Simulation summary

At the HSE06 level, Ba_Au in Au3NbTe4 [P-43m] shows a transition level ε(+/0) measured from the VBM of 1.00 eV and a transition level ε(+/0) measured down from the CBM of 0.57 eV.